formula & space group & theory & σ_abs/V for a small spherical nanoparticle in water at λ = 400–700 nm [μm²/μm³] & σ_abs/V for a small spherical nanoparticle in water at λ = 700–1350 nm [μm²/μm³] \\
\hline
tetragonal SnGaY & I4₁md, no. 109 & DFT (r2SCAN) & 15 & 5.1 \\
monoclinic LaCa₂BaTe₄ & P2/m, no. 10 & r2SCAN+rVV10 & 2.5 & 8.8 \\
cubic RhMg₂Li & Fm3̄m, no. 225 & DFT (r2SCAN) & 24 & 4.9 \\
cubic Fe₂CuSe₄ & Fd3̄m, no. 227 & DFT (r2SCAN) & 22 & 11 \\